Calculated properties

the reaction Si3H8* → SiH3SiH2* + SiH3* on Si-terminated CoSi2(111) precovered with 2.7 Me-amd per nm², 1.49 nm² cell, Me-amd: N,N'-dimethylacetamidinate | optB88-vdW//rev-vdW-DF2 (remark: not checked against measurements; the layer rearranges into a higher form than its reference, and a lower one may exist; the layer has a lower arrangement that the search missed) | ΔE of reaction with adsorbates at infinite separation: -1.36 eV
gas-phase reaction WCl5 + SiH3OH → W(OSiH3)Cl4 + HCl, second reactant: a molecular model of a lone silanol, in its smallest model; surface modeled: silica | r²SCAN-D4//ωB97X-D3(BJ) (remark: not checked against measurements; strong spin-orbit coupling is left out) | reaction enthalpy ΔHr (298 K): -36.8 kJ mol⁻¹
amorphous GeSe2, one Ne atom, at one cell's lowest site, centred 3.58 Å from the nearest atom of the undisturbed glass, closest contact Ne to Se 3.58 Å | r²SCAN on r²SCAN+rVV10 geometries (remark: not checked against measurements; a learned potential made the glass) | dissolution energy (referenced to the free gas, negative if favorable): -0.05 eV
α-GaN, P–F defect pair (P_N–F_i), charge -1, Cs symmetry, local vibrational mode: the 3rd highest of 9, mostly of atoms other than the defect's F, in a phonon gap | r2SCAN (remark: the structure may be metastable in r2SCAN) | normalized kinetic energy distribution (KED) weight in the mode for a neighboring N atom 2.33 Å away from the defect's F: 0.33 | normalized kinetic energy distribution (KED) weight in the mode for a neighboring N atom 2.34 Å away from the defect's F: 0.27 | normalized kinetic energy distribution (KED) weight in the mode for a neighboring N atom 2.40 Å away from the defect's F: 0.02
HfSiO4 (space group I41/amd), Al on Si's site next to P on Si's site, charge +1, spin 1/2, about Cs symmetry, nucleus: P with 4 O at 1.54 Å, part of the defect, 5.23 Å from the atom with the most spin | HSE06 (remark: the isotropic part lacks core polarization) | weakest principal phosphorus-31 hyperfine coupling: -0.24 MHz | ³¹P principal hyperfine coupling constant (intermediate in magnitude): -0.27 MHz | ³¹P HFC Azz (principal value of largest magnitude): 0.38 MHz
gas-phase dissociation NiH(dmamp)⁻ → Ni(dmamp)⁻ + H, dmamp: 1-dimethylamino-2-methyl-2-propoxo | ωB97M-V//ωB97X-D3(BJ) (remark: not checked against measurements; a ground state's spin is unsure) | dissociation energy D_0: 3.45 eV
the reaction ScBr3* + SiH3* → ScBr2* + SiH3Br* on Sc/Si-terminated ScSi(010) (axes c < a < b) | rev-vdW-DF2 (remark: this method puts whole depositions too far uphill) | ΔE of reaction with adsorbates at infinite separation: 1.76 eV
gas-phase dissociative electron attachment e⁻ + Mg(iPr)2 → Mg(iPr) + iPr⁻ | B2GP-PLYP-D3(BJ)//ωB97X-D3(BJ) (remark: not checked against measurements) | thermochemical threshold at 0 K: 2.34 eV
reaction Mo(CH2CHCH2)Cp(CO)2* → Mo(CH2CHCH)Cp(CO)2* + H* on Mo(110) precovered with 4.6 O per nm², 1.75 nm² surface supercell | r²SCAN+rVV10//rev-vdW-DF2 (remark: the same calculation in rev-vdW-DF2 missed its lab check on clean surfaces' barriers) | forward barrier Ea,fwd, referenced to the adsorbed reactant: 0.48 eV | transition-state destabilisation relative to the clean surface, both energies referenced to the gas (positive = less stable): -0.10 eV
initially clean TiN(100) surface with O added to a coverage of 16.8 × 10¹⁴ cm⁻², recoil ejection of O from the surface, O sitting 3.24 Å below the top atom, 2-fold coordinated to substrate Ti, one run after a 10.56 eV kick straight out along the normal, lateral cell area 0.71 nm², 0 K | r²SCAN molecular dynamics | maximum force opposing ejection of the O atom: 5.61 eV/Å | upward displacement of the O atom at maximum force: 1.07 Å | off-normal flight angle at the point of O escape: 15 deg | in-plane kinetic energy of O on leaving the surface: 0.07 eV | Ek(slab) when the O gets clear of the surface: 0.98 eV | greatest atomic displacement in the substrate at the instant the recoiling O escapes: 0.86 Å
Al/Rh(100), single adatom at a close-packed step | transition-state theory on r²SCAN+rVV10 with PBEsol's prefactor (remark: this method missed its lab check on barriers; the program warned about an electronic state; the slab's magnetism may be an artefact) | jump rate per path over the step edge to the lower terrace at 25 °C: 2.6e-10 s⁻¹ | jump rate per path over the step edge to the lower terrace at 100 °C: 8.7e-06 s⁻¹ | jump rate per path over the step edge to the lower terrace at 250 °C: 1.2 s⁻¹ | jump rate per path over the step edge to the lower terrace at 400 °C: 890 s⁻¹
rutile GeO2 (space group #136), Al–Ga defect pair (Al_Ge–Ga_Ge), charge -1, spin 1/2, about Cs symmetry, nucleus: Ga with 6 O at 1.89 to 2.05 Å, part of the defect, 2.05 Å from the atom with the most spin | DD-PBE0 on HSE06 geometries | nuclear quadrupole coupling constant (NQCC) of gallium-69: -13.8 MHz | spin-up minus spin-down electron count in the atom's Voronoi cell: -0.005 electrons